| Formula | Space group | Functional | Cell volume per atom [Å³/atom] |
|---|---|---|---|
| LaAl$_3$Te$_6$ (lanthanum aluminum telluride) | I222, #23 | r2SCAN+rVV10 | 33.0 |